Simulation summary

When C (phase not stated) is measured, the band gap is 5.5 eV (293 K, insulating carbon).
Task: estimate the HSE06 result for lonsdaleite (C).
Answer: theoretical bandgap 4.39 eV